formula	system	theory	isotropic ¹⁷O hyperfine coupling a [MHz]	axial ¹⁷O hyperfine coupling b (A∥ = a + 2b) [MHz]	quadrupole coupling eQVzz/h of ¹⁷O [MHz]	field-gradient asymmetry η	net spin on the atom (in its Voronoi cell) [electrons]	net s spin on the atom (in its PAW sphere) [electrons]
baddeleyite-type hafnium dioxide	complex formed by a N interstitial and Ti replacing Hf, charge +2, spin 1/2, about C1 symmetry, nucleus: O with 1 N at 1.36 Å, 1 Ti at 2.22 Å and 2 Hf at 2.29 to 2.40 Å, 1.36 Å from the atom with the most spin	HSE	-14.8	-22.3	-11.6	0.40	0.115	0.002